Computed values

compound; space group; system; method; remark; result
TaAu; -; (101) film, roughly 12 Å in thickness, a {111} face of the cubic parent, outermost tantalum substituted with vanadium; HSE; -; "density of electronic states g(E) within roughly 0.2 eV on either side of the Fermi level 0.476 states/eV per atom; spin polarisation in the vicinity of the Fermi level -4.81 %; largest atomic spin magnetic moment 2.806 μ_B"
TiIrP; Pnma, No. 62; neutral P-on-Ti antisite defect, 24-atom cell, chemical potentials of the pure elements; HSE; doubtful: it includes the strain energy of another functional's geometry; energy of formation 4.03 eV